HSE gives chromium replacing hafnium (Cr_{Hf}) in hafnium zirconate (space group #7) (polar orthorhombic phase, Hf and Zr in alternate (001) planes, charge 0, spin 1, about C1 symmetry, nucleus: O with 1 Cr at 1.87 Å and 2 Zr at 2.08 to 2.21 Å, 1.87 Å from the atom with the most spin) a smallest-magnitude principal value of the ¹⁷O hyperfine tensor of 3.72 MHz, a principal component of A(¹⁷O) with the second-largest magnitude of -5.06 MHz, a principal component of A(¹⁷O) with the largest absolute value of 11.8 MHz and a core correction A_1c to the ¹⁷O Fermi-contact hyperfine coupling of -1.61 MHz.
HSE predicts that Se on O's site in β-Ga2O3 (space group C2/m) (charge +1, spin 1/2, on the O site with 3 Ga at a mean 1.91 Å, about C1 symmetry, nucleus: O with 3 Ga at 1.85 to 1.93 Å, 3.26 Å from the atom with the most spin) (remark: this charge is never the stable one) has a smallest-magnitude principal value of the ¹⁷O hyperfine tensor of -10.6 MHz, a principal component of A(¹⁷O) with the second-largest magnitude of -10.9 MHz, a principal component of A(¹⁷O) with the largest absolute value of -26.8 MHz and a core correction A_1c to the ¹⁷O Fermi-contact hyperfine coupling of 4.12 MHz.
HSE predicts that a nitrogen–fluorine defect pair (N_{O}–F_{O}) in θ-aluminium oxide (space group #12) (charge -1, spin 1/2, on the O site with 3 Al at a mean 1.83 Å and the O site with 4 Al at a mean 1.93 Å, about C1 symmetry, nucleus: O with 4 Al at 1.80 to 1.98 Å, 1.8 Å from the atom with the most spin) (remark: this charge is never the stable one) has a smallest-magnitude principal value of the ¹⁷O hyperfine tensor of -69.4 MHz, a principal component of A(¹⁷O) with the second-largest magnitude of -69.8 MHz, a principal component of A(¹⁷O) with the largest absolute value of -83.9 MHz and a core correction A_1c to the ¹⁷O Fermi-contact hyperfine coupling of 2.27 MHz.
HSE gives an yttrium–oxygen divacancy (v_{Y}–v_{O}) in cubic yttrium(III) oxide (space group #206) (charge 0, spin 1/2, on the Y site with 6 O at a mean 2.28 Å, about C1 symmetry, nucleus: O with 3 Y at 2.28 to 2.39 Å, with the most spin) (remark: this charge is never the stable one) a smallest-magnitude principal value of the ¹⁷O hyperfine tensor of 84.6 MHz, a principal component of A(¹⁷O) with the second-largest magnitude of 86.0 MHz, a principal component of A(¹⁷O) with the largest absolute value of -298 MHz and a core correction A_1c to the ¹⁷O Fermi-contact hyperfine coupling of 109 MHz.
HSE gives lanthanum replacing zirconium (La_{Zr}) in zircon (ZrSiO₄) (charge +1, spin 1, about C1 symmetry, nucleus: O with 1 Si at 1.60 Å, 1 Zr at 2.14 Å and 1 La at 2.44 Å, 2.43 Å from the atom with the most spin) (remark: the defect's images may have set the spin's place) a smallest-magnitude principal value of the ¹⁷O hyperfine tensor of 4.69 MHz, a principal component of A(¹⁷O) with the second-largest magnitude of 4.87 MHz, a principal component of A(¹⁷O) with the largest absolute value of -17.3 MHz and a core correction A_1c to the ¹⁷O Fermi-contact hyperfine coupling of 6.16 MHz.
HSE gives a hydrogen–strontium defect pair (Hᵢ–Sr_{La}) in A-type lanthanum(III) oxide (charge -1, spin 1/2, about Cs symmetry, nucleus: O with 4 La at 2.34 to 2.45 Å and 1 H at 2.50 Å, 2.5 Å from the atom with the most spin, mean of 3 alike) (remark: this charge is never the stable one) a smallest-magnitude principal value of the ¹⁷O hyperfine tensor of -1.90 MHz, a principal component of A(¹⁷O) with the second-largest magnitude of -1.98 MHz, a principal component of A(¹⁷O) with the largest absolute value of -27.8 MHz and a core correction A_1c to the ¹⁷O Fermi-contact hyperfine coupling of 7.31 MHz.
HSE gives a lithium–nitrogen defect pair (Liᵢ–N_{O}) in monoclinic hafnium dioxide (charge -1, spin 1/2, on the O site with 4 Hf at a mean 2.20 Å, about C1 symmetry, nucleus: O with 1 Li at 2.03 Å and 4 Hf at 2.14 to 2.30 Å, 3.93 Å from the atom with the most spin) (remark: this charge is never the stable one) a smallest-magnitude principal value of the ¹⁷O hyperfine tensor of -2.82 MHz, a principal component of A(¹⁷O) with the second-largest magnitude of -3.65 MHz, a principal component of A(¹⁷O) with the largest absolute value of -14.9 MHz and a core correction A_1c to the ¹⁷O Fermi-contact hyperfine coupling of 2.13 MHz.
HSE predicts that vanadium replacing zirconium in monoclinic zirconium oxide (charge +2, spin 1/2, about C1 symmetry, nucleus: O with 1 V at 1.85 Å and 3 Zr at 2.32 to 2.89 Å, 2.42 Å from the atom with the most spin) (remark: a lower, rearranged state exists) has a smallest-magnitude principal value of the ¹⁷O hyperfine tensor of -4.39 MHz, a principal component of A(¹⁷O) with the second-largest magnitude of -5.47 MHz, a principal component of A(¹⁷O) with the largest absolute value of -61.9 MHz and a core correction A_1c to the ¹⁷O Fermi-contact hyperfine coupling of 16.9 MHz.
HSE gives Cr on Ti's site in anatase TiO2 (space group I41/amd) (charge -1, spin 3/2, about D2d symmetry, nucleus: O with 2 Ti at 1.87 to 1.95 Å and 1 Cr at 1.97 Å, 1.97 Å from the atom with the most spin, mean of 4 alike) a smallest-magnitude principal value of the ¹⁷O hyperfine tensor of 0.58 MHz, a principal component of A(¹⁷O) with the second-largest magnitude of 1.51 MHz, a principal component of A(¹⁷O) with the largest absolute value of 3.81 MHz and a core correction A_1c to the ¹⁷O Fermi-contact hyperfine coupling of 0.03 MHz.
HSE gives a potassium–zirconium defect pair (Kᵢ–Zr_{Si}) in quartz (silicon dioxide) (space group #154) (charge 0, spin 1/2, about C1 symmetry, nucleus: O with 1 Si at 1.58 Å and 1 Zr at 1.98 Å, 1.98 Å from the atom with the most spin) (remark: this charge is never the stable one) a smallest-magnitude principal value of the ¹⁷O hyperfine tensor of 1.44 MHz, a principal component of A(¹⁷O) with the second-largest magnitude of 2.40 MHz, a principal component of A(¹⁷O) with the largest absolute value of -5.76 MHz and a core correction A_1c to the ¹⁷O Fermi-contact hyperfine coupling of 1.04 MHz.
HSE predicts that sulfur replacing oxygen (S_{O}) in zinc(II) oxide (charge +1, spin 1/2, about C1 symmetry, nucleus: O with 4 Zn at 1.96 to 1.98 Å, 3.24 Å from the atom with the most spin) (remark: this charge is never the stable one; not fully relaxed; probably depends on the cell's size; sensitive to the k-mesh; rough, as it's sensitive to the k-mesh) has a smallest-magnitude principal value of the ¹⁷O hyperfine tensor of 3.05 MHz, a principal component of A(¹⁷O) with the second-largest magnitude of 3.18 MHz, a principal component of A(¹⁷O) with the largest absolute value of -13.7 MHz and a core correction A_1c to the ¹⁷O Fermi-contact hyperfine coupling of 4.81 MHz.
HSE predicts that La on Hf's site next to interstitial H in HfSiO4 (space group I41/amd) (charge +1, spin 1/2, about C1 symmetry, nucleus: O with 1 Si at 1.65 Å and 1 Hf at 2.08 Å, with the most spin) (remark: the defect's images may have set the spin's place) has a smallest-magnitude principal value of the ¹⁷O hyperfine tensor of 29.5 MHz, a principal component of A(¹⁷O) with the second-largest magnitude of 30.5 MHz, a principal component of A(¹⁷O) with the largest absolute value of -239 MHz and a core correction A_1c to the ¹⁷O Fermi-contact hyperfine coupling of 75.7 MHz.
HSE predicts that iron replacing germanium (Fe_{Ge}) in argutite (germanium oxide) (charge +1, spin 3/2, about D2h symmetry, nucleus: O with 3 Ge at 1.87 to 1.90 Å, 3.44 Å from the atom with the most spin, mean of 4 alike) has a smallest-magnitude principal value of the ¹⁷O hyperfine tensor of -1.08 MHz, a principal component of A(¹⁷O) with the second-largest magnitude of -1.19 MHz, a principal component of A(¹⁷O) with the largest absolute value of -2.82 MHz and a core correction A_1c to the ¹⁷O Fermi-contact hyperfine coupling of 0.37 MHz.
HSE gives a scandium–scandium defect pair (Sc_{Mg}–Sc_{Mg}) in magnesia (charge 0, spin 1, about D2h symmetry, nucleus: O with 6 Mg at 2.06 to 2.11 Å, 4.77 Å from the atom with the most spin, mean of 4 alike) a smallest-magnitude principal value of the ¹⁷O hyperfine tensor of -0.31 MHz, a principal component of A(¹⁷O) with the second-largest magnitude of -0.32 MHz, a principal component of A(¹⁷O) with the largest absolute value of -0.53 MHz and a core correction A_1c to the ¹⁷O Fermi-contact hyperfine coupling of 0.00 MHz.